We ran r2SCAN meta-GGA on an O atom (bonded to 2 In and 2 Zn; 3.36 Å from the defect) at an O vacancy holding one H (charge -1; as H on metal; the missing O was bonded to 1 Ga and 2 Zn; nearest metals Ga at 1.8 Å, Zn at 2.0 Å, Zn at 2.6 Å, Zn at 3.2 Å and Zn at 3.7 Å) in amorphous multicomponent oxide with In, Ga and Zn cations in a mole ratio of 1:1:2 (remark: not checked against measurements; a learned potential made the glass; it may ionize in a larger cell; metals trap two of the electrons, and in HSE06 such forms are almost never as stable as charge +1; includes a lasting rearrangement of the glass; without the cell's charged background, about 0.2 eV higher per unit of positive charge; with the core hole its sign may differ) and found that its initial-state O 1s binding energy relative to the average for oxygen in the defect-free film is -0.39 eV and its defect-induced initial-state shift in the O 1s binding energy of the same atom is 0.18 eV.
We ran r2SCAN meta-GGA on an O atom (bonded to 1 In and 2 Ga; to 2 In and 1 Ga without the defect; 3.96 Å from the defect) at an O vacancy (charge +2; the missing O was bonded to 2 In, 1 Ga and 1 Zn; nearest metals Zn at 2.0 Å, In at 2.4 Å, Ga at 2.6 Å, In at 2.8 Å and Zn at 3.2 Å) in a-InGaZnO₄ cooled at a rate of 3 × 10¹² K/s (remark: not checked against measurements; a learned potential made the glass; without the cell's charged background, about 0.2 eV higher per unit of positive charge; with the core hole its sign may differ) and found that its initial-state O 1s binding energy relative to the average for oxygen in the defect-free film is 0.45 eV and its defect-induced initial-state shift in the O 1s binding energy of the same atom is 0.73 eV.
When an O atom (bonded to 3 In; 3.13 Å from the defect) at an O vacancy holding one H (charge -1; as H on metal; the missing O was bonded to 2 In, 1 Ga and 1 Zn; nearest metals Ga at 2.1 Å, In at 2.1 Å, Zn at 2.4 Å, In at 2.5 Å and In at 3.6 Å) in amorphous multicomponent oxide with In, Ga and Zn cations in a mole ratio of 3:2:1 is calculated with r2SCAN meta-GGA (remark: not checked against measurements; a learned potential made the glass; metals trap two of the electrons, and in HSE06 such forms are almost never as stable as charge +1; includes a lasting rearrangement of the glass; without the cell's charged background, about 0.2 eV higher per unit of positive charge; with the core hole its sign may differ), the initial-state O 1s binding energy relative to the average for oxygen in the defect-free film is -0.74 eV and the defect-induced initial-state shift in the O 1s binding energy of the same atom is -0.22 eV.
When an O atom (bonded to 1 In and 2 Ga; 3.40 Å from the defect) at interstitial H (charge +1; as a hydroxyl; nearest metals In at 2.7 Å, Ga at 2.7 Å, In at 2.7 Å, Ga at 2.8 Å and In at 2.9 Å) in a-In-Ga-O (cation ratio In:Ga = 1:1) is calculated with r2SCAN meta-GGA (remark: not checked against measurements; a learned potential made the glass; includes a lasting rearrangement of the glass; without the cell's charged background, about 0.2 eV higher per unit of positive charge; with the core hole its sign may differ), the initial-state O 1s binding energy relative to the average for oxygen in the defect-free film is 0.32 eV and the defect-induced initial-state shift in the O 1s binding energy of the same atom is 0.12 eV.
When an O atom (of a hydroxyl; neighbours Ga at 1.87 Å (which has 4 O), In at 2.21 Å (5 O); H at 0.978 Å; 0.98 Å from the defect) at interstitial H (charge -1; as a hydroxyl; nearest metals Ga at 2.5 Å, In at 2.7 Å, Ga at 3.2 Å, In at 3.2 Å and Ga at 3.5 Å) in amorphous multicomponent oxide with In, Ga and Zn cations in a mole ratio of 2:2:1 is calculated with r2SCAN meta-GGA (remark: not checked against measurements; a learned potential made the glass; it may ionize in a larger cell; metals trap two of the electrons, and in HSE06 such forms are almost never as stable as charge +1; includes a lasting rearrangement of the glass; without the cell's charged background, about 0.2 eV higher per unit of positive charge; with the core hole its sign may differ), the initial-state O 1s binding energy relative to the average for oxygen in the defect-free film is 0.82 eV and the defect-induced initial-state shift in the O 1s binding energy of the same atom is 0.54 eV.
We ran r2SCAN meta-GGA on an O atom (bonded to 2 Ga and 1 Zn; 2.77 Å from the defect) at interstitial H (charge -1; as a hydroxyl; nearest metals Ga at 2.4 Å, Zn at 2.5 Å, Zn at 2.6 Å, Ga at 2.8 Å and Ga at 3.0 Å) in amorphous multicomponent oxide with In, Ga and Zn cations in a mole ratio of 1:1:4 (remark: not checked against measurements; a learned potential made the glass; it may ionize in a larger cell; metals trap two of the electrons, and in HSE06 such forms are almost never as stable as charge +1; without the cell's charged background, about 0.2 eV higher per unit of positive charge; with the core hole its sign may differ) and found that its initial-state O 1s binding energy relative to the average for oxygen in the defect-free film is 0.43 eV and its defect-induced initial-state shift in the O 1s binding energy of the same atom is -0.09 eV.
We ran r2SCAN meta-GGA on an O atom (bonded to 2 In and 1 Zn; 3.43 Å from the defect) at interstitial H (charge -1; as a hydroxyl; nearest metals In at 2.6 Å, In at 2.8 Å, Zn at 2.8 Å, In at 2.9 Å and Zn at 3.0 Å) in amorphous In-Ga-Zn oxide (In:Ga:Zn = 4:2:3) (remark: not checked against measurements; a learned potential made the glass; it may ionize in a larger cell; metals trap two of the electrons, and in HSE06 such forms are almost never as stable as charge +1; without the cell's charged background, about 0.2 eV higher per unit of positive charge; with the core hole its sign may differ) and found that its initial-state O 1s binding energy relative to the average for oxygen in the defect-free film is -0.63 eV and its defect-induced initial-state shift in the O 1s binding energy of the same atom is -0.08 eV.
When an O atom (bonded to 1 In and 2 Zn; 2.89 Å from the defect) at interstitial H (charge -1; as H on metal; nearest metals Zn at 1.7 Å, Zn at 1.8 Å, In at 2.1 Å, Zn at 3.1 Å and Zn at 3.7 Å) in a-In-Zn-O (cation ratio In:Zn = 1:2) is calculated with r2SCAN meta-GGA (remark: not checked against measurements; a learned potential made the glass; usually not the lowest form at this charge; without the cell's charged background, about 0.2 eV higher per unit of positive charge; with the core hole its sign may differ), the initial-state O 1s binding energy relative to the average for oxygen in the defect-free film is -0.10 eV and the defect-induced initial-state shift in the O 1s binding energy of the same atom is -0.16 eV.
We ran r2SCAN meta-GGA on an O atom (bonded to 4 In; 3.78 Å from the defect) at an O vacancy (charge +2; the missing O was bonded to 4 In; nearest metals In at 2.1 Å, In at 2.3 Å, In at 2.7 Å, In at 2.9 Å and In at 3.2 Å) in amorphous In-Ga-Zn oxide (In:Ga:Zn = 10:1:1) (remark: not checked against measurements; a learned potential made the glass; without the cell's charged background, about 0.2 eV higher per unit of positive charge; with the core hole its sign may differ) and found that its initial-state O 1s binding energy relative to the average for oxygen in the defect-free film is 0.14 eV and its defect-induced initial-state shift in the O 1s binding energy of the same atom is 0.17 eV.
We ran r2SCAN meta-GGA on an O atom (bonded to 3 Ga; 3.03 Å from the defect) at an O vacancy (charge 0; the missing O was bonded to 3 Ga; nearest metals Ga at 1.6 Å, Ga at 1.6 Å, Ga at 1.9 Å, Ga at 3.4 Å and Ga at 3.5 Å) in amorphous Ga₂O₃ (a-Ga₂O₃) (remark: not checked against measurements; a learned potential made the glass; with the core hole its sign may differ) and found that its initial-state O 1s binding energy relative to the average for oxygen in the defect-free film is 0.44 eV and its defect-induced initial-state shift in the O 1s binding energy of the same atom is -0.01 eV.
We ran r2SCAN meta-GGA on an O atom (bonded to 4 In; 2.99 Å from the defect) at an O vacancy holding one H (charge +1; as H on metal; the missing O was bonded to 4 In; nearest metals In at 2.1 Å, In at 2.1 Å, In at 2.4 Å, In at 2.5 Å and In at 3.6 Å) in a-In-Zn-O (cation ratio In:Zn = 1:1) (remark: not checked against measurements; a learned potential made the glass; without the cell's charged background, about 0.2 eV higher per unit of positive charge; with the core hole its sign may differ) and found that its initial-state O 1s binding energy relative to the average for oxygen in the defect-free film is -0.02 eV and its defect-induced initial-state shift in the O 1s binding energy of the same atom is 0.09 eV.
When an O atom (bonded to 4 In; 3.09 Å from the defect) at an O vacancy holding one H (charge +1; as H on metal; the missing O was bonded to 4 In; nearest metals In at 1.9 Å, In at 2.2 Å, In at 2.3 Å, In at 2.5 Å and In at 3.7 Å) in amorphous In₂O₃ (a-In₂O₃) is calculated with r2SCAN meta-GGA (remark: not checked against measurements; a learned potential made the glass; without the cell's charged background, about 0.2 eV higher per unit of positive charge; with the core hole its sign may differ), the initial-state O 1s binding energy relative to the average for oxygen in the defect-free film is 0.32 eV and the defect-induced initial-state shift in the O 1s binding energy of the same atom is 0.12 eV.
When an O atom (bonded to 1 Ga and 3 Zn; 2.84 Å from the defect) at an O vacancy (charge 0; the missing O was bonded to 2 Ga and 1 Zn; nearest metals Zn at 1.5 Å, Ga at 1.6 Å, Ga at 2.3 Å, Ga at 2.5 Å and Ga at 3.4 Å) in amorphous multicomponent oxide with In, Ga and Zn cations in a mole ratio of 2:1:1 is calculated with r2SCAN meta-GGA (remark: not checked against measurements; a learned potential made the glass; with the core hole its sign may differ), the initial-state O 1s binding energy relative to the average for oxygen in the defect-free film is 0.59 eV and the defect-induced initial-state shift in the O 1s binding energy of the same atom is 0.05 eV.
When an O atom (bonded to 2 Ga and 1 Zn; 2.88 Å from the defect) at an O vacancy holding one H (charge -1; as H on metal; the missing O was bonded to 2 Ga and 2 Zn; nearest metals Ga at 1.5 Å, Ga at 1.6 Å, Zn at 1.9 Å, Zn at 2.4 Å and Zn at 2.9 Å) in a-Ga-Zn-O (cation ratio Ga:Zn = 1:1) is calculated with r2SCAN meta-GGA (remark: not checked against measurements; a learned potential made the glass; metals trap two of the electrons, and in HSE06 such forms are almost never as stable as charge +1; without the cell's charged background, about 0.2 eV higher per unit of positive charge; with the core hole its sign may differ), the initial-state O 1s binding energy relative to the average for oxygen in the defect-free film is -0.20 eV and the defect-induced initial-state shift in the O 1s binding energy of the same atom is -0.20 eV.
When an O atom (bonded to 3 In; 2.83 Å from the defect) at interstitial H (charge -1; as H on metal; nearest metals In at 1.9 Å, In at 2.0 Å, Ga at 2.8 Å, Ga at 3.2 Å and In at 3.4 Å) in a-In-Ga-O (cation ratio In:Ga = 3:1) is calculated with r2SCAN meta-GGA (remark: not checked against measurements; a learned potential made the glass; usually not the lowest form at this charge; without the cell's charged background, about 0.2 eV higher per unit of positive charge; with the core hole its sign may differ), the initial-state O 1s binding energy relative to the average for oxygen in the defect-free film is -0.54 eV and the defect-induced initial-state shift in the O 1s binding energy of the same atom is -0.15 eV.
When an O atom (bonded to 3 Ga; 3.45 Å from the defect) at interstitial H (charge +1; as a hydroxyl; nearest metals Ga at 2.4 Å, Ga at 2.5 Å, In at 2.6 Å, In at 2.9 Å and In at 3.1 Å) in a-In-Ga-O (cation ratio In:Ga = 1:2) is calculated with r2SCAN meta-GGA (remark: not checked against measurements; a learned potential made the glass; without the cell's charged background, about 0.2 eV higher per unit of positive charge; with the core hole its sign may differ), the initial-state O 1s binding energy relative to the average for oxygen in the defect-free film is 0.79 eV and the defect-induced initial-state shift in the O 1s binding energy of the same atom is 0.18 eV.
We ran r2SCAN meta-GGA on an O atom (bonded to 1 In and 2 Ga; 3.95 Å from the defect) at an O vacancy (charge +2; the missing O was bonded to 2 In and 1 Ga; nearest metals Ga at 2.0 Å, Ga at 2.4 Å, In at 2.4 Å, In at 3.0 Å and Ga at 3.0 Å) in amorphous multicomponent oxide with In, Ga and Zn cations in a mole ratio of 1:3:2 (remark: not checked against measurements; a learned potential made the glass; includes a lasting rearrangement of the glass; without the cell's charged background, about 0.2 eV higher per unit of positive charge; with the core hole its sign may differ) and found that its initial-state O 1s binding energy relative to the average for oxygen in the defect-free film is 0.49 eV and its defect-induced initial-state shift in the O 1s binding energy of the same atom is 0.47 eV.
When an O atom (bonded to 3 Ga and 1 Zn; 2.39 Å from the defect) at an O vacancy (charge 0; the missing O was bonded to 3 Ga; nearest metals Ga at 1.5 Å, Ga at 1.7 Å, Ga at 2.3 Å, Ga at 3.1 Å and Zn at 3.1 Å) in amorphous multicomponent oxide with In, Ga and Zn cations in a mole ratio of 1:4:1 is calculated with r2SCAN meta-GGA (remark: not checked against measurements; a learned potential made the glass; with the core hole its sign may differ), the initial-state O 1s binding energy relative to the average for oxygen in the defect-free film is 0.86 eV and the defect-induced initial-state shift in the O 1s binding energy of the same atom is 0.50 eV.
When an O atom (bonded to 4 In; 3.87 Å from the defect) at an O vacancy (charge 0; the missing O was bonded to 2 In, 1 Ga and 1 Zn; nearest metals In at 1.4 Å, Ga at 1.7 Å, Zn at 2.5 Å, In at 2.5 Å and In at 3.7 Å) in amorphous multicomponent oxide with In, Ga and Zn cations in a mole ratio of 3:1:1 is calculated with r2SCAN meta-GGA (remark: not checked against measurements; a learned potential made the glass; with the core hole its sign may differ), the initial-state O 1s binding energy relative to the average for oxygen in the defect-free film is 0.18 eV and the defect-induced initial-state shift in the O 1s binding energy of the same atom is 0.34 eV.
When an O atom (bonded to 1 Ga and 2 Zn; 3.06 Å from the defect) at an O vacancy (charge 0; the missing O was bonded to 1 Ga and 2 Zn; nearest metals Ga at 1.6 Å, Zn at 1.7 Å, Zn at 2.4 Å, Zn at 2.8 Å and Zn at 2.8 Å) in a-Ga-Zn-O (cation ratio Ga:Zn = 1:5) is calculated with r2SCAN meta-GGA (remark: not checked against measurements; a learned potential made the glass; with the core hole its sign may differ), the initial-state O 1s binding energy relative to the average for oxygen in the defect-free film is -0.68 eV and the defect-induced initial-state shift in the O 1s binding energy of the same atom is -0.05 eV.
When an O atom (neighbours Ga at 1.82 Å (which has 4 O), Zn at 1.98 Å (4 O), Zn at 2.16 Å (4 O), Zn at 2.19 Å (5 O); 2.8 Å from the defect) at an O vacancy holding one H (charge +1; as H on metal; the missing O was bonded to 2 Ga and 2 Zn; nearest metals Ga at 1.9 Å, Zn at 2.1 Å, Zn at 2.5 Å, Ga at 3.0 Å and Zn at 3.1 Å) in amorphous multicomponent oxide with In, Ga and Zn cations in a mole ratio of 1:3:6 is calculated with r2SCAN meta-GGA (remark: not checked against measurements; a learned potential made the glass; without the cell's charged background, about 0.2 eV higher per unit of positive charge; with the core hole its sign may differ), the initial-state O 1s binding energy relative to the average for oxygen in the defect-free film is -0.18 eV and the defect-induced initial-state shift in the O 1s binding energy of the same atom is 0.30 eV.
When an O atom (bonded to 2 In and 2 Zn; 3.12 Å from the defect) at an O vacancy holding one H (charge +1; as H on metal; the missing O was bonded to 1 In and 3 Zn; nearest metals In at 1.9 Å, Zn at 2.0 Å, Zn at 2.0 Å, Zn at 2.3 Å and Zn at 3.4 Å) in amorphous In-Zn oxide (In:Zn = 1:3) is calculated with r2SCAN meta-GGA (remark: not checked against measurements; a learned potential made the glass; includes a lasting rearrangement of the glass; without the cell's charged background, about 0.2 eV higher per unit of positive charge; with the core hole its sign may differ), the initial-state O 1s binding energy relative to the average for oxygen in the defect-free film is -0.12 eV and the defect-induced initial-state shift in the O 1s binding energy of the same atom is -0.09 eV.
When an O atom (bonded to 4 In; 3.95 Å from the defect) at interstitial H (charge -1; as a hydroxyl; nearest metals In at 2.4 Å, In at 2.7 Å, In at 2.7 Å, In at 2.7 Å and In at 2.8 Å) in a-In-Zn-O (cation ratio In:Zn = 5:1) is calculated with r2SCAN meta-GGA (remark: not checked against measurements; a learned potential made the glass; it may ionize in a larger cell; metals trap two of the electrons, and in HSE06 such forms are almost never as stable as charge +1; without the cell's charged background, about 0.2 eV higher per unit of positive charge; with the core hole its sign may differ), the initial-state O 1s binding energy relative to the average for oxygen in the defect-free film is 0.18 eV and the defect-induced initial-state shift in the O 1s binding energy of the same atom is 0.10 eV.
When an O atom (bonded to 2 In and 2 Zn; 2.64 Å from the defect) at an O vacancy (charge +2; the missing O was bonded to 3 In and 1 Zn; nearest metals Zn at 1.9 Å, In at 2.3 Å, In at 2.4 Å, In at 2.6 Å and In at 3.4 Å) in amorphous multicomponent oxide with In, Ga and Zn cations in a mole ratio of 3:1:2 is calculated with r2SCAN meta-GGA (remark: not checked against measurements; a learned potential made the glass; includes a lasting rearrangement of the glass; without the cell's charged background, about 0.2 eV higher per unit of positive charge; with the core hole its sign may differ), the initial-state O 1s binding energy relative to the average for oxygen in the defect-free film is 0.20 eV and the defect-induced initial-state shift in the O 1s binding energy of the same atom is 0.41 eV.
When an O atom (bonded to 3 In; 3.30 Å from the defect) at an O vacancy holding one H (charge +1; as H on metal; the missing O was bonded to 2 In and 1 Ga; nearest metals In at 2.0 Å, In at 2.1 Å, Ga at 2.8 Å, In at 3.1 Å and Ga at 3.2 Å) in a-In-Ga-O (cation ratio In:Ga = 2:1) is calculated with r2SCAN meta-GGA (remark: not checked against measurements; a learned potential made the glass; includes a lasting rearrangement of the glass; without the cell's charged background, about 0.2 eV higher per unit of positive charge; with the core hole its sign may differ), the initial-state O 1s binding energy relative to the average for oxygen in the defect-free film is -0.52 eV and the defect-induced initial-state shift in the O 1s binding energy of the same atom is -0.07 eV.
We ran r2SCAN meta-GGA on an O atom (bonded to 3 In; 3.05 Å from the defect) at an O vacancy holding one H (charge +1; as H on metal; the missing O was bonded to 3 In and 1 Zn; nearest metals In at 1.9 Å, In at 2.5 Å, In at 2.5 Å, Zn at 2.6 Å and In at 3.3 Å) in amorphous multicomponent oxide with In, Ga and Zn cations in a mole ratio of 5:1:3 (remark: not checked against measurements; a learned potential made the glass; includes a lasting rearrangement of the glass; without the cell's charged background, about 0.2 eV higher per unit of positive charge; with the core hole its sign may differ) and found that its initial-state O 1s binding energy relative to the average for oxygen in the defect-free film is -0.50 eV and its defect-induced initial-state shift in the O 1s binding energy of the same atom is -0.13 eV.
We ran r2SCAN meta-GGA on an O atom (bonded to 4 Zn; 3.41 Å from the defect) at an O vacancy (charge 0; the missing O was bonded to 2 In and 2 Zn; nearest metals Zn at 2.1 Å, In at 2.3 Å, Zn at 2.3 Å, In at 2.5 Å and Zn at 2.9 Å) in amorphous In-Ga-Zn oxide (In:Ga:Zn = 5:1:6) (remark: not checked against measurements; a learned potential made the glass; it may ionize in a larger cell; with the core hole its sign may differ) and found that its initial-state O 1s binding energy relative to the average for oxygen in the defect-free film is 0.13 eV and its defect-induced initial-state shift in the O 1s binding energy of the same atom is 0.26 eV.